Simulation summary

PBEsol predicts that a neutral native Mg interstitial in ordered Mg0.25Zn0.75O (No. 38) (cell size N_atoms = 32) has a largest host-atom relaxation distance of 1.350 Å.
WC predicts that ordered Ba0.5Sr0.5Si2 (No. 119) (remark: doubtful: it includes the strain energy of another functional's geometry) has an enthalpy of formation of -0.5 eV/atom.
PBE0@PBE predicts that K substituting for Rb in RbNaH2 (P4/mmm) (1 in 8) has a computed largest E_g near the Fermi energy of 3.723 eV and a computed HOMO-LUMO energy gap ΔE_HL of 3.723 eV.
PBEsol predicts that the (10-10) surface of MoIr (R-3m) (6.3 Å film) has an average nearest-neighbor distance ⟨d_NN⟩ of 2.628 Å, a slab thickness between the outermost nuclei of 5.255 Å and a minimum interatomic distance of 2.599 Å.
HSE06@PBE predicts that Na4Ag4SeSTe2 (I4mm) has a computed E_g of 1.0 eV.
r2SCAN predicts that a (0001)-oriented surface of WSiGe (No. 153) (4.5 Å slab) (remark: doubtful: this method may have relaxed the cell to another structure than the given one) has an electron work function of 4.4 eV.
PBE gives a (110)-oriented surface of face-centered cubic Co (3.7 Å slab) an average nearest-neighbor distance ⟨d_NN⟩ of 2.322 Å, a slab thickness between the outermost nuclei of 2.267 Å and a minimum interatomic distance of 2.267 Å.
r2SCAN predicts that Bi substituting for Se (next to 1 Mo and 2 W) in a sheet of WMoS2Se2 (1 in 12) (remark: doubtful) has a valence band maximum below the vacuum level of 6.0 eV.
PBE predicts that the (001) surface of Hf2ZrC3 (Immm) (5.0 Å film) has a density of electronic states g(E) within roughly 0.2 eV on either side of the Fermi level of 0.533 states/eV per atom.
PBE predicts that NiAl intermetallic (No. 59) has a density of electronic states g(E) within roughly 0.2 eV on either side of the Fermi level of 0.602 states/eV per atom and an average band velocity magnitude at E_F of 4.368 10⁵ m/s.
PW91 predicts that CsPbBr2Cl (No. 123) (remark: doubtful: it includes the strain energy of another functional's geometry) has a ΔE_mix vs. Pm-3m CsPbCl3 and Pm-3m CsPbBr3 of 1.791 meV per atom.
MACE-MPA-0 (machine-learned potential) predicts that ordered Zn0.5Cd0.5O (No. 115) has an elastic Debye temperature θ_D of 290.9 K.
PET-OMat-S (machine-learned potential) predicts that TiAu4 intermetallic (No. 87) has an enthalpy of formation of -0.3 eV/atom.
SevenNet-0 (machine-learned potential) gives Ni-site Mn in L12 NiPt3 (No. 221) (1 of 8 replaced) a substitution energy E_sub of -0.9 eV.
PBEsol predicts that Al-site Ti in Li2GaAlO4 (lithium gallium aluminum oxide) (No. 20) (doped with 12.5% titanium) has a cell length a of 7.425 Å, a b lattice parameter of 7.472 Å, a c-axis length of 6.315 Å, a ⟨d⟩ from the doped site to its 4 NNs of 1.876 Å and an atomic volume change ΔΩ/Ω_0 of 1.144 %.
revPBE gives a (110) film of KCl (about 11 Å thick, with Ag for the outermost K) a valence band maximum below the vacuum level of 6.6 eV.